Computed values

Compound & Space group & Functional & Result \\
\hline
EuSnN$_{2}$ & P3m1 & GGA-PBEsol & DOS within ~0.2 eV of E$_{F}$ 0.674 states/eV per atom; average Fermi velocity 1.217 10⁵ m/s; degree of spin polarisation around E$_{F}$ 87.91 %; largest local magnetic moment (spin contribution) 6.778 μ_B \\
TaWCo$_{6}$ & P-6m2 & GGA-PBE & mean atomic volume 11.7 Å³/atom \\